KNiCl3 (R-3) / DFT-r2SCAN / density 2.74 g/cm^3 / atomization energy per atom 3.36 eV atom⁻¹